{"compound": "CuNi2Pt2Ru3", "space_group": "Fmmm", "method": "PBEsol", "electronic DOS in a window of about ±0.4 eV centered on the Fermi energy [states/eV per atom]": 1.416, "Hill shear modulus [GPa]": 120.4, "VRH-averaged elastic modulus E [GPa]": 315.6, "highest Γ-point phonon frequency of the simulation cell [cm^-1]": 268.7, "energy of mixing ΔE_mix (reference states: PtNiCu2 and PtNiRu2, both in space group P4/mmm) [meV atom⁻¹]": 47.97, "Poisson's ratio (Voigt–Reuss–Hill average)": 0.310}
{"compound": "Ge2LaMnPd", "space_group": "I-4m2", "system": "biaxially strained by -1% in the (110) plane", "method": "PBEsol", "remark": "without LO-TO splitting", "highest optical phonon frequency at Γ [cm^-1]": 239}
{"compound": "PtSi2Zr6", "space_group": "P-62m", "method": "PBEsol", "formation energy from the elements [eV atom⁻¹]": -0.8}
{"compound": "CsNaO4Os", "space_group": "I-4", "method": "HSE06", "remark": "without LO-TO splitting", "highest optical phonon frequency at Γ [cm^-1]": 930}
{"compound": "Al5As2Sb3", "space_group": "R3m", "method": "rMS-RPBEl", "average electron effective mass [mₑ]": 0.14}
{"compound": "N2SiZn", "space_group": "R3m", "system": "pressurized to 20 GPa", "method": "r2SCAN+D3(BJ)", "volume per atom [Å³/atom]": 10}
{"compound": "Ir3NiSi2", "space_group": "P-4m2", "method": "PBEsol", "computed E_gap [eV]": 0.0}
{"compound": "CuIn", "space_group": "P6/mmm", "method": "SCAN", "volume per atom [Å³/atom]": 18}
{"compound": "AgTaZr", "space_group": "P4/nmm", "method": "SOGGA11", "electronic DOS in a window of about ±0.4 eV centered on the Fermi energy [states/eV per atom]": 0.870}
{"compound": "dolomite (C2CaMgO6)", "system": "+1% uniaxial strain parallel to [0001]", "method": "vdW-DF3-opt1", "computed minimum vertical band gap [eV]": 5.480}
{"compound": "STeZn2", "space_group": "P3m1", "system": "+3% uniaxial strain parallel to [0001]", "method": "HSE06", "computed minimum vertical band gap [eV]": 1.077}
{"compound": "As2In5P3", "space_group": "R3m", "method": "SCAN+rVV10", "volume per atom [Å³/atom]": 26}
{"compound": "I4In2Sr", "space_group": "C2/m", "system": "biaxially strained by -1.6% in the (010) plane", "method": "r2SCAN+rVV10", "longest I–neighbour distance in the first coordination sphere [Å]": 3.626, "strain perpendicular to the (010) plane [%]": 1.406}
{"compound": "Al4AsP3", "space_group": "P3m1", "method": "WC", "hole effective mass m_h* harmonically averaged over directions [mₑ]": 0.361}
{"compound": "Pb4SnS3TeSe", "space_group": "Imm2", "method": "LAK", "remark": "doubtful: it includes the strain energy of another functional's geometry", "formation energy from the elements [eV atom⁻¹]": -0.6}
{"compound": "P2Sn2Te5", "space_group": "P-3m1", "method": "sX-LDA", "volume per atom [Å³/atom]": 27}
{"compound": "YScGe", "space_group": "P4/nmm", "method": "PBEsol", "computed E_gap [eV]": 0.0}
{"compound": "AgLuSe2", "space_group": "P2/m", "method": "r2SCAN", "volume per atom [Å³/atom]": 25}
{"compound": "BeLiP", "space_group": "P-6m2", "method": "PET-MAD-S 1.6 (machine-learned potential)", "C44 [GPa]": 7.58, "Poisson's ratio (Voigt–Reuss–Hill average)": 0.270}
{"compound": "C5Si4Ti", "space_group": "I-4m2", "method": "r2SCAN", "density ρ [g cm⁻³]": 3.361, "⟨d_NN⟩ [Å]": 1.904, "lattice parameter along the a axis [Å]": 3.120, "c lattice constant [Å]": 22.35, "average Ti-site bond length (4 nearest neighbors) [Å]": 2.017}
{"compound": "SZn", "space_group": "I4/m", "lab value": "SZn (sphalerite, F-43m): formation enthalpy -205.98 kJ/mol (298.15 K)", "method": "N12", "remark": "doubtful: it includes the strain energy of another functional's geometry", "formation energy from the elements [eV atom⁻¹]": -0.7}
{"compound": "wurtzite-derived GeMgN2", "method": "PBEsol", "formation energy from the elements [eV atom⁻¹]": -0.7}
{"compound": "CGaTaTi", "space_group": "P-3m1", "system": "biaxially strained by +1.5% in the (0001) plane", "method": "PBEsol", "electronic DOS in a window of about ±0.2 eV centered on the Fermi energy [states/eV per atom]": 0.312, "strain energy E_s [meV atom⁻¹]": 6.798, "mean in-plane stress (negative in compression) [GPa]": 5.223}
{"compound": "TaW5", "space_group": "Cmmm", "method": "CHGNet 0.3.0 (machine-learned potential)", "remark": "without LO-TO splitting", "highest optical phonon frequency at Γ [cm^-1]": 124}